DFT results

Rh6PtSn in C2/m was studied in r2SCAN, where its volume equals 14.6 Å³/atom.
Within r2SCAN, YbB2O4 in Pbcn, #60 is found to have a volume of 11.2 Å³/atom.